First-principles data

Compound & Space group & Functional & Shear modulus [GPa] & Young's modulus [GPa] \\
\hline
CrIr$_3$ & Pm$\bar{3}$m & r²SCAN & 219 & 533 \\
ZrCo2Si2 & I4/mmm & r²SCAN & 125 & 311 \\
NiV2O6 & P2/m & r²SCAN+U & 31 & 79 \\
CsKPd & Pnma & r²SCAN & 5 & 14 \\
Mg$_2$V$_5$B$_{12}$ & R$\bar{3}$m & PBEsol & 140 & 345 \\
KTlBa$_5$Nb$_8$O$_{26}$ & C2/m & r²SCAN & 34 & 85 \\
Li$_8$Ti$_{12}$B$_{32}$I & R$\bar{3}$m & r²SCAN & 64 & 156 \\
TaRu$_3$ & Pm$\bar{3}$m & r²SCAN & 140 & 364 \\
ZrMnAl & Cmcm & r²SCAN & 85 & 199 \\
Hf$_4$Ni$_{15}$Sn & P4/mmm & r²SCAN & 100 & 255 \\
Sr$_2$(O$_2$)(OH)$_2$ & C2/m & r²SCAN & 12 & 32 \\
Ti$_2$FeCd$_2$ & I4/mmm & r²SCAN & 38 & 100 \\
stannite Cu$_2$HgSiTe$_4$ & I$\bar{4}$2m & PBEsol & 23 & 61 \\
Cs$_3$Hf$_6$Zr$_4$C$_5$O$_{10}$ & Cmcm & r²SCAN & 42 & 112 \\
KLa$_3$Te$_4$ & R$\bar{3}$m & r²SCAN & 19 & 49 \\
KLiAgSbSe$_2$S$_2$ & C2 & r²SCAN+rVV10 & 12 & 32 \\